{"compound": "splitting of a free TaFCl molecule into neutral TaF and Cl fragments", "method": "B2GP-PLYP-D3(BJ)//ωB97X-D3(BJ)", "remark": "not checked against measurements; a ground state's spin is unsure; spin-contaminated", "bond dissociation energy at 0 K [eV]": 5.05}
{"compound": "dangling bond of C3≡Si• type near the SiO₂ interface with both polar faces of 4H-SiC (model 2)", "system": "0.8 Å into the 4H-SiC from interface 1, the Si face, (0001), of 4H-SiC against SiO2", "method": "HSE06", "remark": "one site in one model; this method failed its lab check", "transition level above valence band of 4H-SiC (+1/0) [eV]": 1.77, "transition level above valence band of 4H-SiC (0/-1) [eV]": 2.93}
{"compound": "SiClI₂* → SiClI* + I* on the Si-terminated (101̄1) surface of hexagonal MoSi₂", "method": "optB88-vdW//rev-vdW-DF2", "remark": "not checked against measurements; the surface itself rearranges", "reaction energy (each species adsorbed separately) [eV]": -0.87}
{"compound": "an isolated pair of neutral K and Sb atoms", "system": "lowest electronic state found, relative to the separate atoms", "method": "scalar-relativistic CCSD(T)", "remark": "not checked against measurements", "interaction energy (0.6 Å apart) [eV]": 1010.5, "interaction energy (0.7 Å apart) [eV]": 598.9, "interaction energy (0.8 Å apart) [eV]": 375.2, "interaction energy (0.9 Å apart) [eV]": 247.8, "interaction energy (1 Å apart) [eV]": 168.7, "interaction energy (1.1 Å apart) [eV]": 116.6}
{"compound": "a-SiCN:H with 39 at.% H (modeled as Si₃₆N₂₂C₂₈H₅₄)", "system": "reaction Si-N + H2O → Si-OH + H-N of one molecule with one Si-N bond, at one 1.75 Å bond picked for a low transition state, with the attacked Si bonded to 1 H and 3 N, and the leaving N to 3 Si at angles of 113° and 122° to the bond", "method": "PBE0-D3(BJ) on r²SCAN+rVV10 geometries", "remark": "barely checked against measurements; the glass is a bond-switching model; probably about 0.2 eV too low, to judge by coupled cluster on molecules; the highest of 2 saddles", "transition-state energy (relative to the free gas and the empty glass) [eV]": 0.58, "activation barrier (from the molecule's lowest state beside the bond) [eV]": 0.92}
{"compound": "Al2O3", "space_group": "R-3c", "system": "corundum-type structure, in tension along [10-11], other stresses relaxed", "method": "r2SCAN", "Young's modulus (at small strain) [GPa]": 421}
{"compound": "bare Cu(110) versus amorphous HfO2 with 6.7 OH per nm²", "system": "initial uptake of tetrakis(dimethylamido)hafnium after the inhibitor butanethiol (100 Pa; a full layer wherever it stays), precursor at 10 Pa", "method": "transition-state theory on r²SCAN+rVV10 (no better than guessing on published processes)", "remark": "this method missed its lab check on sticking probabilities; first steps on ideal surfaces, not a film's selectivity; one patch of a glass that a learned potential made; the limits are for a further step that takes 1 s or no time; this approach missed its lab check on selectivity; uptake on Cu(110) is rough; uptake on HfO2 may be too low", "lower limit of log10 of the uptake rate on Cu(110) over that on HfO2 (150 °C)": -44.4, "lower limit of log10 of the uptake rate on Cu(110) over that on HfO2 (250 °C)": -37.7, "upper limit of log10 of the uptake rate on Cu(110) over that on HfO2 (150 °C)": -31.1, "upper limit of log10 of the uptake rate on Cu(110) over that on HfO2 (250 °C)": -24.8}
{"compound": "a free-standing (100) film of 8 cation layers cut from tetragonal (P42/nmc) ZrO2", "system": "indexed on a 3.6 × 3.6 × 5.2 Å cell, with 1 × (O replaced by NH) on each face per 37 Å² cell", "method": "r²SCAN+rVV10", "remark": "not checked against measurements; it may have no barrier to the lower form; only metastable", "surface stress along the cell's 5.20 Å edge (positive if tensile) [N/m]": 1.39, "surface stress perpendicular to the cell's 5.20 Å edge (positive if tensile) [N/m]": 6.58, "magnitude of the shear surface stress along the cell's 5.20 Å edge [N/m]": 0.19}